ZrTi5Ga3 (P63/mcm)
functional: r2SCAN meta-GGA
remark: The state that began with all its spins parallel lies 24 meV per spin above this order in r2SCAN, which is far more than in the model. So its spins don't follow the model, and none of these values can be relied on
Weiss constant θ: 122 K